{"formula": "BiIrTh", "sg": "F4̄3m, #216", "case": "(110)-oriented surface, 12.0 Å slab", "xc": "GGA-PBEsol", "E_surf [J m⁻²]": 1.1}
{"formula": "ZnSe", "sg": "Pmmn", "case": "(010) surface, 12.3 Å film", "xc": "WC", "remark": "doubtful: it includes the strain energy of another functional's geometry", "E_surf [J m⁻²]": 0.3, "experimental value": "ZnSe (F-43m): surface energy 0.6 J/m² ((110) face, fracture energy, fracture experiments)"}
{"formula": "As₂BaCaCd", "sg": "Cmc2₁, #36", "case": "(110)-oriented surface, 8.6 Å slab", "xc": "PET-OMat-S (machine-learned potential)", "E_surf [J m⁻²]": 0.7}
{"formula": "Cu₃Ga₂Pd₄", "sg": "P3̄m1, #164", "case": "(101̄0)-oriented surface, 3.6 Å slab", "xc": "HSE", "remark": "doubtful: it includes the strain energy of another functional's geometry", "E_surf [J m⁻²]": 1.5}